{"formula": "Zr2NbN3", "sg": "R3m", "xc": "r2SCAN meta-GGA", "density [g/cm³]": 7.60, "energy above competing phases [meV/atom]": 49, "cohesive energy [eV/atom]": 7.06, "states at Fermi level [per eV per atom]": 0.07}
{"formula": "TaS3", "sg": "P21/m", "case": "no spin", "experimental value": "TaS3 (phase not stated): density = 5.959 g/cm³ (x-ray)", "xc": "r2SCAN meta-GGA", "density [g/cm³]": 5.88, "cohesive energy [eV/atom]": 5.14}